- monoclinic BaSr3I4Br4 (space group Pm): r²SCAN+D3(BJ) directionally averaged hole effective mass (harmonic mean) 0.933 m₀
- Cu2Ga2SeS3 (space group C2): r²SCAN+D3(BJ)-ATM directionally averaged hole effective mass (harmonic mean) 0.398 m₀, mixing enthalpy with respect to I-42d CuGaSe2 and I-42d CuGaS2 4.820 meV/atom
- trigonal Li3H2F (space group P-3m1): PBEsol directionally averaged hole effective mass (harmonic mean) 0.999 m₀, Hill-averaged shear modulus G_H 45.72 GPa, Hill-averaged Young's modulus 103.3 GPa, c11 112.6 GPa, c12 16.55 GPa
- rhombohedral CsLi2LaI6 (space group R3): PBEsol (remark: doubtful) directionally averaged hole effective mass (harmonic mean) 1.300 m₀
- monoclinic Li5YO4 (space group C2/m): r2SCAN (remark: doubtful) directionally averaged hole effective mass (harmonic mean) 1.320 m₀
- orthorhombic BeHg2Cd2S5 (space group Imm2): r2SCAN directionally averaged hole effective mass (harmonic mean) 0.310 m₀
- In7NP6 (space group I-4m2): r2SCAN directionally averaged hole effective mass (harmonic mean) 0.146 m₀
- orthorhombic CsRb4I2Cl3 (space group Immm): HSE12s (remark: doubtful) directionally averaged hole effective mass (harmonic mean) 1.652 m₀
- Cu2ZrCl6 (space group R3): LDA directionally averaged hole effective mass (harmonic mean) 1.872 m₀
- tetragonal V4Rh4Ga2BiSb (space group I-4): r2SCAN (remark: doubtful) directionally averaged hole effective mass (harmonic mean) 0.805 m₀
- monoclinic CdZn2SSe2 (space group Cm): r2SCAN directionally averaged hole effective mass (harmonic mean) 0.328 m₀
- tetragonal LiTaN2 (space group I-42d): r2SCAN (remark: doubtful) directionally averaged hole effective mass (harmonic mean) 1.587 m₀
- orthorhombic SrCaMgAsSb (space group Cmc2_1): PBEsol (remark: doubtful: two programs disagree under PBEsol) directionally averaged hole effective mass (harmonic mean) 1.020 m₀
- ZrPb2S5Se (space group P3m1): r²SCAN+rVV10 (remark: doubtful: the gap is so narrow that the bands may be inverted) directionally averaged hole effective mass (harmonic mean) 0.593 m₀
- rhombohedral SrThF6 (space group R-3): r2SCAN (remark: doubtful) directionally averaged hole effective mass (harmonic mean) 1.944 m₀
- tetragonal Ca4GeTe5 (space group I4): PBEsol directionally averaged hole effective mass (harmonic mean) 0.736 m₀, Hill-averaged shear modulus G_H 25.12 GPa, Hill-averaged Young's modulus 62.40 GPa, c11 91.62 GPa, c12 21.55 GPa
- trigonal HfPt2S3Se3 (space group P3m1): vdW-DF directionally averaged hole effective mass (harmonic mean) 0.281 m₀
- orthorhombic SnSiO4 (space group P222_1): r²SCAN+rVV10 directionally averaged hole effective mass (harmonic mean) 3.098 m₀
- monoclinic Pb4O2SBr2 (space group C2/m): r2SCAN (remark: doubtful) directionally averaged hole effective mass (harmonic mean) 1.456 m₀
- monoclinic BaBi2S2O4 (space group C2): r²SCAN+D3(BJ) directionally averaged hole effective mass (harmonic mean) 1.950 m₀
- tetragonal K2MnCl4Br2 (space group I4/mmm): EV93 (remark: doubtful) directionally averaged hole effective mass (harmonic mean) 1.536 m₀
- rhombohedral CaPbSSe (space group R3m): PBEsol directionally averaged hole effective mass (harmonic mean) 0.292 m₀, Hill-averaged shear modulus G_H 32.09 GPa, Hill-averaged Young's modulus 80.87 GPa, c11 93.86 GPa, c12 29.87 GPa
- tetragonal Ag2ZnF4 (space group I-4): r²SCAN+SOC (remark: doubtful) directionally averaged hole effective mass (harmonic mean) 7.937 m₀
- trigonal AcScSeO6 (space group P312): r²SCAN+D3(BJ) directionally averaged hole effective mass (harmonic mean) 1.383 m₀
- hexagonal TeAsBr (space group P6_3mc): r2SCAN directionally averaged hole effective mass (harmonic mean) 0.683 m₀
- monoclinic ZrGe2O6 (space group Cm): r2SCAN (remark: doubtful) directionally averaged hole effective mass (harmonic mean) 2.380 m₀
- orthorhombic KH2I (space group Pmmn): rVV10 (remark: doubtful) directionally averaged hole effective mass (harmonic mean) 1.302 m₀
- orthorhombic ScGaTe3 (space group Cmc2_1): r²SCAN+D3(BJ) directionally averaged hole effective mass (harmonic mean) 0.310 m₀
- rhombohedral CsHSe (space group R3m): PBEsol directionally averaged hole effective mass (harmonic mean) 0.816 m₀, Hill-averaged shear modulus G_H 3.21 GPa, Hill-averaged Young's modulus 8.72 GPa, c11 21.22 GPa, c12 10.46 GPa
- trigonal InGaAlN3 (space group P3m1): vdW-DF-C09 (remark: doubtful) directionally averaged hole effective mass (harmonic mean) 0.390 m₀
- trigonal Ba3SSe2 (space group P-3m1): LDA directionally averaged hole effective mass (harmonic mean) 0.447 m₀, Hill-averaged shear modulus G_H 25.63 GPa, Hill-averaged Young's modulus 64.84 GPa, c11 78.25 GPa, c12 24.92 GPa
- orthorhombic Fr2CuAgTiS4 (space group C222): PBEsol directionally averaged hole effective mass (harmonic mean) 0.938 m₀, Hill-averaged shear modulus G_H 20.22 GPa, Hill-averaged Young's modulus 50.38 GPa, VRH Poisson's ratio 0.246, polycrystalline P-wave velocity 3.264 km/s